LAK on r²SCAN geometries run on a-InGaZnO4 cooled at a rate of 270 × 10¹² K/s, In atom (bonded to 5 O and 1 H; to 5 O without the defect; 1.80 Å from the defect) at interstitial H (charge -1; as H on metal; nearest metals Zn at 1.7 Å, In at 1.8 Å, Zn at 2.9 Å, Ga at 3.2 Å and In at 3.4 Å) (remark: such values missed their lab check, which had only other elements; a learned potential made the glass; usually not the lowest form at this charge; includes a lasting rearrangement of the glass; the sign means little, as η is near 1) finished: ¹¹⁵In quadrupolar coupling constant C_Q = 286 MHz
LAK on r²SCAN geometries run on a-InZnO (In:Zn = 1:1), In atom (bonded to 5 O at 2.01 to 2.38 Å), pristine structure from quench run 2 (remark: such values missed their lab check, which had only other elements; a learned potential made the glass) finished: ¹¹⁵In quadrupolar coupling constant C_Q = -380 MHz
r2SCAN meta-GGA run on amorphous In-Ga-Zn oxide (In:Ga:Zn = 5:1:6), In atom (with a share of the trapped electrons; neighbours O at 2.18, 2.22, 2.24 and 2.34 Å; nearest metal Zn at 2.73 Å; 2.71 Å from the defect) at interstitial H (charge -1; as a hydroxyl; nearest metals Zn at 2.3 Å, Zn at 2.4 Å, In at 2.7 Å, In at 2.7 Å and In at 3.1 Å) (remark: such values missed their lab check, which had only other elements; a learned potential made the glass; metals trap two of the electrons, and in HSE06 such forms are almost never as stable as charge +1; includes a lasting rearrangement of the glass; the sign means little, as η is near 1) finished: ¹¹⁵In quadrupolar coupling constant C_Q = 308 MHz, quadrupolar asymmetry = 0.93
HSE06 on r²SCAN geometries run on amorphous In-Zn oxide (In:Zn = 2:1), In atom (bonded to 5 O; 2.97 Å from the defect) at interstitial H (charge -1; as H on metal; nearest metals In at 1.9 Å, In at 1.9 Å, In at 3.0 Å, In at 3.1 Å and In at 3.4 Å) (remark: such values missed their lab check, which had only other elements; a learned potential made the glass; the structure isn't a minimum in HSE06; usually not the lowest form at this charge; the sign means little, as η is near 1) finished: ¹¹⁵In quadrupolar coupling constant C_Q = -153 MHz
HSE06 on r²SCAN geometries run on amorphous In-Ga-Zn oxide (In:Ga:Zn = 2:1:2), In atom (bonded to 6 O; to 5 O without the defect; 2.66 Å from the defect) at interstitial H (charge +1; as a hydroxyl; nearest metals In at 2.6 Å, Zn at 2.7 Å, In at 2.7 Å, In at 2.7 Å and In at 2.8 Å) (remark: such values missed their lab check, which had only other elements; a learned potential made the glass; the sign means little, as η is near 1) finished: ¹¹⁵In quadrupolar coupling constant C_Q = 216 MHz
HSE06 on r²SCAN geometries run on amorphous oxide with a metal composition of In:Ga:Zn = 2:1:1, In atom (bonded to 5 O; 3.85 Å from the defect) at interstitial H (charge +1; as a hydroxyl; nearest metals In at 2.4 Å, In at 2.5 Å, Ga at 2.6 Å, In at 2.8 Å and In at 3.0 Å) (remark: such values missed their lab check, which had only other elements; a learned potential made the glass) finished: ¹¹⁵In quadrupolar coupling constant C_Q = 279 MHz
r2SCAN meta-GGA run on amorphous In-Ga-Zn oxide (In:Ga:Zn = 4:1:1), In atom (bonded to 5 O; 2.50 Å from the defect) at interstitial H (charge +1; as a hydroxyl; nearest metals In at 2.5 Å, In at 2.6 Å, In at 2.8 Å, Ga at 3.1 Å and In at 3.1 Å) (remark: such values missed their lab check, which had only other elements; a learned potential made the glass) finished: ¹¹⁵In quadrupolar coupling constant C_Q = 82 MHz, quadrupolar asymmetry = 0.10
LAK on r²SCAN geometries run on a-InGaO (In:Ga = 3:1), In atom (bonded to 6 O; 2.76 Å from the defect) at interstitial H (charge +1; as a hydroxyl; nearest metals In at 2.8 Å, Ga at 2.9 Å, In at 2.9 Å, In at 3.1 Å and In at 3.1 Å) (remark: such values missed their lab check, which had only other elements; a learned potential made the glass; includes a lasting rearrangement of the glass) finished: ¹¹⁵In quadrupolar coupling constant C_Q = -173 MHz
HSE06 on r²SCAN geometries run on glassy In2O3, In atom (bonded to 6 O; 3.61 Å from the defect) at interstitial H (charge -1; as H on metal; nearest metals In at 1.8 Å, In at 2.2 Å, In at 2.8 Å, In at 3.4 Å and In at 3.5 Å) (remark: such values missed their lab check, which had only other elements; a learned potential made the glass; usually not the lowest form at this charge; the sign means little, as η is near 1) finished: ¹¹⁵In quadrupolar coupling constant C_Q = -192 MHz
r2SCAN meta-GGA run on a-InGaO (In:Ga = 1:1), In atom (with a share of the trapped electrons; neighbours O at 2.15 and 2.26 Å; nearest metal Ga at 2.87 Å; 3.63 Å from the defect) at an O vacancy holding one H (charge -1; as H on metal; the missing O was bonded to 3 In; nearest metals In at 1.6 Å, In at 2.1 Å, Ga at 3.1 Å, In at 3.5 Å and In at 3.6 Å) (remark: such values missed their lab check, which had only other elements; a learned potential made the glass; it may ionize in a larger cell; metals trap two of the electrons, and in HSE06 such forms are almost never as stable as charge +1) finished: ¹¹⁵In quadrupolar coupling constant C_Q = -391 MHz, quadrupolar asymmetry = 0.68
r2SCAN meta-GGA run on amorphous In-Ga-Zn oxide (In:Ga:Zn = 1:1:4), In atom (bonded to 6 O; 3.76 Å from the defect) at an O vacancy holding one H (charge -1; as H on metal; the missing O was bonded to 1 In and 3 Zn; nearest metals Zn at 1.6 Å, Zn at 1.8 Å, In at 2.0 Å, Zn at 2.1 Å and Zn at 3.5 Å) (remark: such values missed their lab check, which had only other elements; a learned potential made the glass; it may ionize in a larger cell; metals trap two of the electrons, and in HSE06 such forms are almost never as stable as charge +1) finished: ¹¹⁵In quadrupolar coupling constant C_Q = 181 MHz, quadrupolar asymmetry = 0.61
HSE06 on r²SCAN geometries run on amorphous oxide with a metal composition of In:Ga:Zn = 4:2:3, In atom (bonded to 5 O; 2.68 Å from the defect) at an O vacancy (charge +2; the missing O was bonded to 3 In; nearest metals In at 2.3 Å, In at 2.4 Å, In at 2.7 Å, Ga at 3.0 Å and Zn at 3.1 Å) (remark: such values missed their lab check, which had only other elements; a learned potential made the glass; includes a lasting rearrangement of the glass) finished: ¹¹⁵In quadrupolar coupling constant C_Q = 404 MHz